Relaxed structures from a DFT study of these cases:
- H2O adsorbed on a full inhibitor layer of diethyl sulfide (bound by Et2S → C4H9S* + ½ H2; 2.7 per nm²) on bare Cu(111)
- the reaction C4H9S* + H2O → Et2S + OH* at a full inhibitor layer of diethyl sulfide (bound by Et2S → C4H9S* + ½ H2; 2.7 per nm²) on bare Cu(111)

They can include metastable forms and reference structures, such as a clean host or a free molecule. Learned potentials proposed many of the starting structures, and made any amorphous part.

A slab (C16Cu108H38OS4), relaxed in r2SCAN+rVV10 with the first 54 atoms held:
167
Lattice="13.0813 0 0 -6.5407 11.3288 0 0 0 27.5" pbc="T T F"
Cu 2.907 0 6
Cu 7.267 0 6
Cu 11.628 0 6
Cu 0.727 1.259 6
Cu 5.087 1.259 6
Cu 9.448 1.259 6
Cu -1.454 2.518 6
Cu 2.907 2.518 6
Cu 7.267 2.518 6
Cu 0.727 3.776 6
Cu 5.087 3.776 6
Cu 9.448 3.776 6
Cu -1.454 5.035 6
Cu 2.907 5.035 6
Cu 7.267 5.035 6
Cu -3.634 6.294 6
Cu 0.727 6.294 6
Cu 5.087 6.294 6
Cu -1.454 7.553 6
Cu 2.907 7.553 6
Cu 7.267 7.553 6
Cu -3.634 8.811 6
Cu 0.727 8.811 6
Cu 5.087 8.811 6
Cu -5.814 10.07 6
Cu -1.453 10.07 6
Cu 2.907 10.07 6
Cu 1.454 0 8.055
Cu 5.814 0 8.055
Cu 10.174 0 8.055
Cu -0.727 1.259 8.055
Cu 3.634 1.259 8.055
Cu 7.994 1.259 8.055
Cu 1.454 2.518 8.055
Cu 5.814 2.518 8.055
Cu 10.174 2.518 8.055
Cu -0.727 3.776 8.055
Cu 3.634 3.776 8.055
Cu 7.994 3.776 8.055
Cu -2.907 5.035 8.055
Cu 1.454 5.035 8.055
Cu 5.814 5.035 8.055
Cu -0.727 6.294 8.055
Cu 3.634 6.294 8.055
Cu 7.994 6.294 8.055
Cu -2.907 7.553 8.055
Cu 1.454 7.553 8.055
Cu 5.814 7.553 8.055
Cu -5.087 8.811 8.055
Cu -0.727 8.811 8.055
Cu 3.634 8.811 8.055
Cu -2.907 10.07 8.055
Cu 1.454 10.07 8.055
Cu 5.814 10.07 8.055
Cu 0.002 0.003 10.105
Cu 2.164 1.248 10.093
Cu 6.539 1.249 10.073
Cu 10.897 1.243 10.079
Cu 0.018 2.515 10.146
Cu 4.355 2.506 10.073
Cu 8.721 2.513 10.089
Cu 2.157 3.764 10.104
Cu 6.548 3.785 10.112
Cu 10.882 3.756 10.098
Cu 0.002 4.997 10.109
Cu 4.349 5.023 10.082
Cu 8.717 5.001 10.145
Cu -2.195 6.286 10.121
Cu 2.167 6.278 10.077
Cu 6.541 6.27 10.103
Cu -0.036 7.529 10.104
Cu 8.716 7.533 10.101
Cu 4.362 7.556 10.107
Cu -2.178 8.812 10.146
Cu 2.177 8.81 10.091
Cu 6.492 8.804 10.104
Cu -4.369 10.045 10.091
Cu 4.342 10.037 10.141
Cu -0.021 10.059 10.099
Cu -2.176 11.308 10.106
Cu 2.18 11.303 10.098
Cu 7.252 0.033 12.099
Cu 9.453 1.231 12.097
Cu 5.091 1.291 12.112
Cu 2.948 2.507 12.081
Cu 7.246 2.498 12.094
Cu 11.632 2.47 12.1
Cu 5.075 3.771 12.125
Cu -1.443 4.991 12.093
Cu 2.916 5.029 12.107
Cu 0.722 6.281 12.113
Cu 5.054 6.271 12.105
Cu 9.427 6.276 12.144
Cu 2.875 7.505 12.084
Cu 7.216 7.56 12.087
Cu -3.691 8.808 12.144
Cu 0.71 8.779 12.07
Cu 7.237 10.037 12.105
Cu -3.635 11.299 12.084
Cu 5.081 11.325 12.099
Cu 0.725 1.195 12.211
Cu 9.487 3.679 12.227
Cu 7.205 5.041 12.228
Cu -1.463 7.491 12.213
Cu -1.421 10.146 12.248
Cu 2.833 10.085 12.199
Cu 0.764 3.799 12.306
Cu 5.04 8.785 12.347
C 9.174 3.677 14.215
S 8.365 5.274 14.211
S -2.204 8.35 14.209
C -1.279 9.883 14.245
S 1.394 1.72 14.316
C 1.01 3.489 14.288
C 4.53 8.925 14.305
H 7.247 8.857 14.408
S 2.837 9.582 14.412
H 8.422 2.929 14.482
H -0.247 9.641 14.52
H -0.004 3.595 14.684
H 5.165 9.724 14.698
H 7.677 0.613 14.795
H 3.041 4.074 14.761
H -0.319 6.129 14.826
H 3.924 6.909 14.821
H 10.186 0.447 14.894
H -1.986 4.396 14.894
H 1.858 5.362 14.946
H -2.934 11.11 14.916
H 5.518 4.819 15.003
H 5.641 7.232 15.007
H -4.445 8.853 14.994
H 5.18 0.545 15.06
H 12.34 1.028 15.135
H 10.865 2.659 15.063
C 2.022 4.291 15.094
C 4.649 7.662 15.142
C 10.364 3.627 15.154
C -1.888 10.921 15.169
O 7.705 8.879 15.266
C 3.008 11.08 15.447
C 0.272 0.936 15.533
H -5.986 11.207 15.506
H 0.342 7.548 15.637
C 8.188 0.355 15.73
H 6.439 3.477 15.68
C -0.431 6.777 15.7
C -1.819 7.376 15.731
C 6.193 4.533 15.814
C 7.437 5.397 15.804
H -2.599 6.611 15.761
H 7.23 6.46 15.931
H 10.089 3.759 16.211
H 1.968 4.08 16.17
H 4.5 7.852 16.213
H -1.84 10.63 16.228
H 8.297 1.271 16.315
H 1.012 10.993 16.287
H 3.518 10.77 16.363
H 8.155 5.101 16.573
H -0.246 6.182 16.598
H -1.972 8.059 16.57
H 5.66 4.641 16.762
C 0.401 1.529 16.921
H 0.117 2.584 16.929
H 1.424 1.446 17.292
H -0.257 0.999 17.614

A slab (C16Cu108H38OS4), relaxed in r2SCAN+rVV10 with the first 54 atoms held:
167
Lattice="13.0813 0 0 -6.5407 11.3288 0 0 0 27.5" pbc="T T F"
Cu 2.907 0 6
Cu 7.267 0 6
Cu 11.628 0 6
Cu 0.727 1.259 6
Cu 5.087 1.259 6
Cu 9.448 1.259 6
Cu -1.454 2.518 6
Cu 2.907 2.518 6
Cu 7.267 2.518 6
Cu 0.727 3.776 6
Cu 5.087 3.776 6
Cu 9.448 3.776 6
Cu -1.454 5.035 6
Cu 2.907 5.035 6
Cu 7.267 5.035 6
Cu -3.634 6.294 6
Cu 0.727 6.294 6
Cu 5.087 6.294 6
Cu -1.454 7.553 6
Cu 2.907 7.553 6
Cu 7.267 7.553 6
Cu -3.634 8.811 6
Cu 0.727 8.811 6
Cu 5.087 8.811 6
Cu -5.814 10.07 6
Cu -1.453 10.07 6
Cu 2.907 10.07 6
Cu 1.454 0 8.055
Cu 5.814 0 8.055
Cu 10.174 0 8.055
Cu -0.727 1.259 8.055
Cu 3.634 1.259 8.055
Cu 7.994 1.259 8.055
Cu 1.454 2.518 8.055
Cu 5.814 2.518 8.055
Cu 10.174 2.518 8.055
Cu -0.727 3.776 8.055
Cu 3.634 3.776 8.055
Cu 7.994 3.776 8.055
Cu -2.907 5.035 8.055
Cu 1.454 5.035 8.055
Cu 5.814 5.035 8.055
Cu -0.727 6.294 8.055
Cu 3.634 6.294 8.055
Cu 7.994 6.294 8.055
Cu -2.907 7.553 8.055
Cu 1.454 7.553 8.055
Cu 5.814 7.553 8.055
Cu -5.087 8.811 8.055
Cu -0.727 8.811 8.055
Cu 3.634 8.811 8.055
Cu -2.907 10.07 8.055
Cu 1.454 10.07 8.055
Cu 5.814 10.07 8.055
Cu 2.156 1.249 10.092
Cu 6.539 1.249 10.069
Cu 10.897 1.246 10.08
Cu 0.013 2.521 10.148
Cu 4.35 2.506 10.07
Cu 8.724 2.517 10.099
Cu 2.156 3.764 10.103
Cu 6.54 3.779 10.106
Cu 10.876 3.757 10.104
Cu 0.012 5.008 10.145
Cu 4.344 5.024 10.08
Cu 8.704 4.993 10.135
Cu -2.19 6.278 10.09
Cu 2.153 6.279 10.099
Cu 6.542 6.264 10.109
Cu -0.025 7.519 10.106
Cu 8.719 7.546 10.101
Cu 4.37 7.555 10.099
Cu -2.181 8.815 10.147
Cu 2.182 8.811 10.086
Cu 6.505 8.797 10.099
Cu -4.365 10.034 10.11
Cu 4.348 10.036 10.134
Cu -0.022 10.069 10.082
Cu -6.539 11.328 10.101
Cu -2.178 11.306 10.103
Cu 2.185 11.301 10.106
Cu 0.703 8.811 12.032
Cu 7.265 0.039 12.102
Cu 11.609 0.001 12.089
Cu 9.451 1.245 12.108
Cu 5.087 1.284 12.097
Cu 2.939 2.507 12.081
Cu 7.243 2.492 12.084
Cu 11.617 2.483 12.104
Cu 5.062 3.765 12.11
Cu -1.453 4.993 12.098
Cu 2.917 5.031 12.113
Cu 5.05 6.269 12.105
Cu 9.428 6.253 12.08
Cu -1.48 7.48 12.143
Cu 2.897 7.521 12.066
Cu 7.242 7.533 12.092
Cu 7.245 10.034 12.104
Cu -3.638 11.311 12.071
Cu 0.702 1.19 12.204
Cu 7.196 5.024 12.239
Cu 0.73 6.306 12.22
Cu -3.696 8.794 12.216
Cu -1.391 10.143 12.244
Cu 2.842 10.081 12.214
Cu 9.473 3.723 12.28
Cu 0.775 3.798 12.316
Cu 5.087 8.779 12.289
S -2.406 8.445 14.114
S 1.308 1.714 14.315
C 1.001 3.492 14.305
C 9.117 3.656 14.262
C 4.813 9.056 14.262
C -1.424 9.93 14.263
S 7.942 5.014 14.403
H -0.246 7.424 14.443
S 3.053 9.459 14.407
H 8.564 2.735 14.476
O 0.608 6.966 14.53
H 5.322 9.992 14.508
H 5.265 3.583 14.647
H 1.277 7.666 14.621
H -0.02 3.648 14.665
H -0.445 9.654 14.666
H -3.065 11.273 14.704
H 7.645 0.281 14.849
H 3.037 3.993 14.837
H 4.734 7.003 14.945
H 5.066 0.612 15.011
H -2.2 4.702 14.97
H 10.145 0.352 15.053
H 10.957 2.947 15.106
H 6.317 7.769 15.082
H -5.639 10.32 15.126
C -2.069 11.027 15.081
H 6.503 2.486 15.248
C 10.293 3.811 15.211
C 2.022 4.194 15.185
H 1.858 5.269 15.162
C 5.241 7.939 15.198
H 12.317 0.957 15.265
C 5.922 3.376 15.497
H -3.708 7.076 15.53
C 3.018 10.898 15.545
C 0.26 0.995 15.642
C 8.139 0.032 15.796
C 6.816 4.56 15.787
C -3.07 7.933 15.762
H 6.236 5.463 15.987
C -5.76 10.948 16.016
H -3.705 8.756 16.099
H -2.162 10.77 16.148
H 1.955 3.864 16.232
H 9.99 3.875 16.266
H 5.04 8.163 16.256
H 1.007 10.593 16.301
H 8.14 0.928 16.421
H 5.295 3.142 16.363
H -1.402 6.727 16.434
H 0.305 1.692 16.483
H 3.521 10.591 16.466
H -4.789 11.024 16.507
H 7.469 4.382 16.646
H 6.627 10.441 16.689
C -1.974 7.6 16.752
H -1.276 8.433 16.868
H -2.404 7.388 17.734

A slab (C16Cu108H36S4), relaxed in r2SCAN+rVV10 with the first 54 atoms held:
164
Lattice="13.0813 0 0 -6.5407 11.3288 0 0 0 27.5" pbc="T T F"
Cu 2.907 0 6
Cu 7.267 0 6
Cu 11.628 0 6
Cu 0.727 1.259 6
Cu 5.087 1.259 6
Cu 9.448 1.259 6
Cu -1.454 2.518 6
Cu 2.907 2.518 6
Cu 7.267 2.518 6
Cu 0.727 3.776 6
Cu 5.087 3.776 6
Cu 9.448 3.776 6
Cu -1.454 5.035 6
Cu 2.907 5.035 6
Cu 7.267 5.035 6
Cu -3.634 6.294 6
Cu 0.727 6.294 6
Cu 5.087 6.294 6
Cu -1.454 7.553 6
Cu 2.907 7.553 6
Cu 7.267 7.553 6
Cu -3.634 8.811 6
Cu 0.727 8.811 6
Cu 5.087 8.811 6
Cu -5.814 10.07 6
Cu -1.453 10.07 6
Cu 2.907 10.07 6
Cu 1.454 0 8.055
Cu 5.814 0 8.055
Cu 10.174 0 8.055
Cu -0.727 1.259 8.055
Cu 3.634 1.259 8.055
Cu 7.994 1.259 8.055
Cu 1.454 2.518 8.055
Cu 5.814 2.518 8.055
Cu 10.174 2.518 8.055
Cu -0.727 3.776 8.055
Cu 3.634 3.776 8.055
Cu 7.994 3.776 8.055
Cu -2.907 5.035 8.055
Cu 1.454 5.035 8.055
Cu 5.814 5.035 8.055
Cu -0.727 6.294 8.055
Cu 3.634 6.294 8.055
Cu 7.994 6.294 8.055
Cu -2.907 7.553 8.055
Cu 1.454 7.553 8.055
Cu 5.814 7.553 8.055
Cu -5.087 8.811 8.055
Cu -0.727 8.811 8.055
Cu 3.634 8.811 8.055
Cu -2.907 10.07 8.055
Cu 1.454 10.07 8.055
Cu 5.814 10.07 8.055
Cu 0.005 0.005 10.107
Cu 2.161 1.249 10.095
Cu 6.541 1.246 10.071
Cu 10.897 1.246 10.079
Cu 0.013 2.516 10.146
Cu 4.349 2.505 10.073
Cu 8.722 2.514 10.094
Cu 2.152 3.765 10.11
Cu 6.541 3.779 10.109
Cu 10.872 3.76 10.109
Cu -0.001 5.001 10.107
Cu 4.347 5.023 10.081
Cu 8.705 4.995 10.138
Cu -2.186 6.286 10.099
Cu 2.166 6.28 10.078
Cu 6.538 6.266 10.108
Cu -0.034 7.533 10.103
Cu 8.718 7.542 10.099
Cu 4.363 7.56 10.11
Cu 2.181 8.811 10.098
Cu 6.506 8.802 10.094
Cu -4.366 10.037 10.104
Cu 4.348 10.04 10.133
Cu -0.017 10.06 10.093
Cu -2.175 11.306 10.1
Cu 2.186 11.298 10.11
Cu -2.181 8.814 10.151
Cu 7.27 0.028 12.104
Cu 11.622 0.01 12.091
Cu 9.455 1.24 12.104
Cu 5.09 1.288 12.099
Cu 2.94 2.507 12.093
Cu 7.245 2.49 12.083
Cu 11.614 2.483 12.102
Cu 5.061 3.769 12.113
Cu -1.46 4.998 12.1
Cu 2.909 5.032 12.112
Cu 0.72 6.292 12.112
Cu 5.043 6.274 12.108
Cu 9.43 6.255 12.087
Cu 2.876 7.51 12.097
Cu 7.24 7.537 12.086
Cu 0.711 8.786 12.071
Cu 7.249 10.047 12.104
Cu -3.629 11.302 12.075
Cu 0.724 1.207 12.226
Cu 7.193 5.037 12.24
Cu -1.465 7.48 12.199
Cu -3.703 8.796 12.194
Cu 2.853 10.072 12.226
Cu -1.393 10.154 12.231
Cu 9.46 3.718 12.276
Cu 0.741 3.821 12.287
Cu 5.096 8.784 12.273
S -2.348 8.427 14.088
C 8.998 3.576 14.235
C 4.894 9.098 14.244
C -1.289 9.853 14.23
S 1.39 1.851 14.314
C 0.852 3.57 14.281
H 8.358 2.702 14.395
S 7.94 5.025 14.411
S 3.127 9.462 14.417
H -0.295 9.508 14.532
H 5.397 10.04 14.481
H -0.187 3.582 14.622
H 5.117 3.856 14.656
H 7.74 0.316 14.788
H 2.785 4.366 14.841
H -2.821 11.259 14.829
H 4.849 7.048 14.934
H 10.239 0.379 14.972
H 1.462 5.504 15.024
H -0.699 6.157 15.003
H 6.429 7.829 15.041
H -5.492 10.393 14.988
H 5.361 0.484 15.099
H 6.267 2.616 15.148
H 10.749 2.67 15.083
H -2.267 4.428 15.053
C 1.739 4.454 15.144
C -1.827 10.934 15.146
C 10.152 3.577 15.222
C 5.353 7.988 15.174
H 12.465 1.006 15.313
C 5.78 3.54 15.468
H -3.102 6.693 15.5
C 3.113 10.945 15.494
C 0.423 1.032 15.649
C -2.307 7.431 15.64
C 8.237 0.091 15.74
C 6.791 4.618 15.792
C -0.952 6.795 15.854
H -0.165 7.546 15.949
C -5.575 10.97 15.916
H 6.308 5.563 16.048
H 1.671 4.203 16.212
H 5.167 8.216 16.234
H -1.884 10.617 16.198
H 8.242 1.005 16.34
H 5.164 3.312 16.342
H 9.822 3.604 16.271
H 1.105 10.667 16.265
H -2.596 8.106 16.449
H 3.621 10.669 16.422
H -4.584 11.015 16.369
H 0.498 1.678 16.527
H 7.438 4.335 16.627
H 6.842 10.424 16.59
H -0.949 6.182 16.76

A slab (C12Cu108H28OS3), relaxed in r2SCAN+rVV10 with the first 54 atoms held:
152
Lattice="13.0813 0 0 -6.5407 11.3288 0 0 0 27.5" pbc="T T F"
Cu 2.907 0 6
Cu 7.267 0 6
Cu 11.628 0 6
Cu 0.727 1.259 6
Cu 5.087 1.259 6
Cu 9.448 1.259 6
Cu -1.454 2.518 6
Cu 2.907 2.518 6
Cu 7.267 2.518 6
Cu 0.727 3.776 6
Cu 5.087 3.776 6
Cu 9.448 3.776 6
Cu -1.454 5.035 6
Cu 2.907 5.035 6
Cu 7.267 5.035 6
Cu -3.634 6.294 6
Cu 0.727 6.294 6
Cu 5.087 6.294 6
Cu -1.454 7.553 6
Cu 2.907 7.553 6
Cu 7.267 7.553 6
Cu -3.634 8.811 6
Cu 0.727 8.811 6
Cu 5.087 8.811 6
Cu -5.814 10.07 6
Cu -1.453 10.07 6
Cu 2.907 10.07 6
Cu 1.454 0 8.055
Cu 5.814 0 8.055
Cu 10.174 0 8.055
Cu -0.727 1.259 8.055
Cu 3.634 1.259 8.055
Cu 7.994 1.259 8.055
Cu 1.454 2.518 8.055
Cu 5.814 2.518 8.055
Cu 10.174 2.518 8.055
Cu -0.727 3.776 8.055
Cu 3.634 3.776 8.055
Cu 7.994 3.776 8.055
Cu -2.907 5.035 8.055
Cu 1.454 5.035 8.055
Cu 5.814 5.035 8.055
Cu -0.727 6.294 8.055
Cu 3.634 6.294 8.055
Cu 7.994 6.294 8.055
Cu -2.907 7.553 8.055
Cu 1.454 7.553 8.055
Cu 5.814 7.553 8.055
Cu -5.087 8.811 8.055
Cu -0.727 8.811 8.055
Cu 3.634 8.811 8.055
Cu -2.907 10.07 8.055
Cu 1.454 10.07 8.055
Cu 5.814 10.07 8.055
Cu 0.005 0.007 10.109
Cu 6.54 1.242 10.077
Cu 10.892 1.24 10.072
Cu 2.163 1.254 10.099
Cu 0.014 2.512 10.135
Cu 4.35 2.507 10.08
Cu 8.72 2.519 10.107
Cu 2.155 3.767 10.111
Cu 6.531 3.758 10.082
Cu 10.893 3.774 10.104
Cu -0.016 5.007 10.127
Cu 4.352 5.022 10.084
Cu 8.717 5.019 10.102
Cu -2.194 6.282 10.13
Cu 2.176 6.276 10.075
Cu 6.53 6.282 10.081
Cu -0.028 7.532 10.098
Cu 8.72 7.539 10.126
Cu 4.369 7.555 10.119
Cu -2.185 8.815 10.148
Cu 2.183 8.803 10.097
Cu 6.507 8.805 10.101
Cu -4.369 10.041 10.105
Cu 4.348 10.036 10.135
Cu -0.014 10.059 10.098
Cu -2.174 11.307 10.106
Cu 2.184 11.291 10.103
Cu 7.272 0.039 12.109
Cu 11.614 0.004 12.092
Cu 9.439 1.242 12.111
Cu 5.093 1.293 12.107
Cu 2.945 2.511 12.105
Cu 7.241 2.509 12.13
Cu 11.602 2.457 12.074
Cu 5.078 3.766 12.14
Cu 2.93 5.023 12.117
Cu 7.198 5.01 12.105
Cu 0.755 6.295 12.109
Cu 5.069 6.257 12.128
Cu 2.897 7.501 12.099
Cu 7.205 7.521 12.109
Cu 0.73 8.789 12.079
Cu 7.235 10.047 12.107
Cu -3.633 11.312 12.076
Cu 0.728 1.204 12.233
Cu 9.391 3.691 12.178
Cu -1.384 4.997 12.172
Cu 9.338 6.299 12.158
Cu -1.42 7.507 12.164
Cu -3.723 8.814 12.198
Cu 2.853 10.075 12.216
Cu -1.379 10.157 12.232
Cu 0.755 3.803 12.255
Cu 5.082 8.782 12.294
O 10.164 5.004 13.495
S -2.401 8.437 14.016
C 0.589 3.559 14.24
C -1.36 9.863 14.244
S 1.278 1.897 14.343
C 4.839 9.106 14.262
H 10.066 4.826 14.435
S 3.075 9.504 14.416
H -0.477 3.471 14.486
H 5.355 10.044 14.487
H -0.388 9.519 14.607
H 7.684 0.363 14.732
H -2.93 11.27 14.734
H 10.186 0.44 14.903
H 2.372 4.564 14.947
H 0.918 5.549 14.998
H 4.76 7.066 15
H -5.536 10.415 14.996
H 5.234 0.511 15.082
H 6.343 7.825 15.101
C -1.951 10.957 15.107
C 1.301 4.537 15.161
C 5.27 8.006 15.219
H 12.358 0.973 15.273
H -3.668 6.968 15.356
C 3.064 11.018 15.448
H -1.304 6.12 15.55
C 0.304 1.033 15.641
C -2.84 7.631 15.616
C 8.189 0.172 15.686
C -5.65 10.992 15.921
H 8.2 1.112 16.241
H 1.17 4.289 16.224
C -1.661 6.902 16.223
H -2.064 10.658 16.16
H 1.062 10.772 16.249
H 5.077 8.265 16.269
H -3.226 8.424 16.261
H -0.828 7.584 16.408
H 3.576 10.767 16.38
H -4.668 11.076 16.387
H 0.329 1.673 16.526
H 6.776 10.426 16.588
H -1.939 6.446 17.177
